DFT results

formula, theory, remark, result
glassy Al2O3-HfO2-Lu2O3-TiO2 (molar ratio 24.6:32.4:16.2:26.8), r2SCAN+rVV10, a learned potential made the glass, mass per unit volume 6.371 g/cm^3; Young's modulus 126 GPa; average number of nearest neighbors per cation 5.47; average bond distance 2.021 Å; E_form -3.48 eV/atom
non-crystalline Co81B10P9, DFT (r2SCAN), a learned potential made the glass, mass per unit volume 8.268 g/cm^3; mean number of nearest neighbours 12.1; average bond distance 2.441 Å; E_form -0.00913 eV/atom